First-principles data

Q: What does r²SCAN give for S trapped at a vacancy of Mo in Mo2C [Pbcn] (remark: not checked against measurements; the lowest interstitial has a host atom off its site, which may take a high barrier to reach; in the undisturbed crystal it would dissolve less, bind to vacancies more strongly and perhaps move faster)?
A: The log10 of the vacancy concentration per host atom required to trap 50% of the S at 100 °C is -38.9, the log10 of the vacancy concentration per host atom required to trap 50% of the S at 400 °C is -21.7 and the log10 of the vacancy concentration per host atom required to trap 50% of the S at 800 °C is -13.7.

Q: What does RPBE on rescaled r2SCAN geometries give for the V_Si–S complex in ZrSi2 (zirconium silicide) [Cmcm] (lowest-energy Si site) (remark: not checked against measurements; includes the vacancy's move to another kind of site)?
A: The log10 of the vacancy concentration per host atom required to trap 50% of the S at 100 °C is -47.8, the log10 of the vacancy concentration per host atom required to trap 50% of the S at 400 °C is -26.6 and the log10 of the vacancy concentration per host atom required to trap 50% of the S at 800 °C is -16.7.

Q: What does RPBE on rescaled r2SCAN geometries give for the V_Si–S complex in TiSi (titanium silicide) [Pnma] (remark: not checked against measurements)?
A: The log10 of the vacancy concentration per host atom required to trap 50% of the S at 100 °C is -67.0, the log10 of the vacancy concentration per host atom required to trap 50% of the S at 400 °C is -37.4 and the log10 of the vacancy concentration per host atom required to trap 50% of the S at 800 °C is -23.7.

Q: What does PBEsol on rescaled r2SCAN geometries give for the V_Co–S complex in CoSi (cobalt silicide) [P213] (remark: not checked against measurements; the small cell strains the interstitial, raising its energy)?
A: The log10 of the vacancy concentration per host atom required to trap 50% of the S at 100 °C is -46.8, the log10 of the vacancy concentration per host atom required to trap 50% of the S at 400 °C is -26.3 and the log10 of the vacancy concentration per host atom required to trap 50% of the S at 800 °C is -16.7.

Task: estimate the r²SCAN result for the V_Pt–S complex in Pt-Al compound PtAl2 [Fm-3m] (remark: not checked against measurements; the lowest interstitial has a host atom off its site, which may take a high barrier to reach; in the undisturbed crystal it would dissolve less, bind to vacancies much more strongly and perhaps move faster).
Answer: log10 of the vacancy concentration per host atom required to trap 50% of the S at 100 °C -33.1, log10 of the vacancy concentration per host atom required to trap 50% of the S at 400 °C -18.4 and log10 of the vacancy concentration per host atom required to trap 50% of the S at 800 °C -11.5